First-principles data

With hybrid DFT (HSE06), we obtain for tetragonal CrTa<sub>2</sub>Ti [#123] a cell volume per atom of 16.2 Å3/atom.

Calculations on Ta2Ti3Ir [R-3m] with SevenNet-0 (machine-learned potential) yield a cell volume per atom of 17.1 Å3/atom.

With hybrid DFT (HSE06), we obtain for tetragonal AlCuIn<sub>4</sub>Se<sub>8</sub> [#111] a computed energy gap of 1.30 eV.

With PET-OMat-S (machine-learned potential), we obtain for orthorhombic CoIrW [#44] a G<sub>Hill</sub> of 121.7 GPa, an E<sub>Hill</sub> of 318.4 GPa, a VRH Poisson's ratio of 0.309, a speed of sound (longitudinal, polycrystalline) of 5.014 km/s, a transverse wave speed c<sub>T</sub> in a polycrystalline solid of 2.638 km/s and an elastic-constant Debye temperature T<sub>D</sub> of 366.4 K.

With BLYP, we obtain for tetragonal Ir<sub>3</sub>Ti<sub>4</sub>V [#139] an electronic DOS in a window of about ±0.2 eV centered on the Fermi energy of 0.464 states/eV per atom.

With DFT (PBEsol), we obtain for tetragonal GaHf<sub>2</sub> [#139] (with the lattice vectors of Ti<sub>2</sub>Ga) an electronic DOS in a window of about ±0.2 eV centered on the Fermi energy of 0.717 states/eV per atom, a ⟨v<sub>F</sub>⟩ of 4.285 10⁵ m/s, a Drude plasma energy ħω_p averaged over directions of 5.174 eV, an in-plane Drude plasma frequency of 5.756 eV, an intraband plasma energy for polarisation parallel to the c axis of 3.751 eV and a ρ<sub>0λ</sub> averaged over transport directions of 9.412 10⁻¹⁶ Ω m².

With hybrid DFT (HSE06), we obtain for tetragonal AgAl<sub>2</sub>Cu [#119] a computed energy gap of 0.00 eV.

Calculations on LiH3S2 [C2/m] with r2SCAN+D3(BJ) yield a cell volume per atom of 16.2 Å3/atom.

With DFT (PBEsol), we obtain for MgO (under uniaxial strain of +1.6% in the [110] direction) an E<sub>strain</sub> of 2.208 meV atom⁻¹ and a uniaxial stress σ (positive in tension) of 4.662 GPa.

Calculations on tetragonal Cu<sub>3</sub>Mo [#123] (with the lattice vectors of TaCu<sub>3</sub>) with DFT (r2SCAN) yield a ρ<sub>0λ</sub> within the basal plane of 7.258 10⁻¹⁶ Ω m² and a product of resistivity and electron mean free path along the c direction of 8.666 10⁻¹⁶ Ω m².

With LDA+U, we obtain for RbRuO3 [R-3m] a computed energy gap of 0.00 eV.

Calculations on InAlP2 [R3m] (+3% biaxial strain in the (11-20) plane, other dimensions held) with GW (G0W0@HSE06) yield a computed minimum direct band gap of 1.945 eV. In the lab, Al0.5In0.5P (alloy, F-43m) shows a smallest direct gap of 2.61 eV (film, 6e+17 carriers per cm³, p-type cladding layer in laser structure, photoreflectance).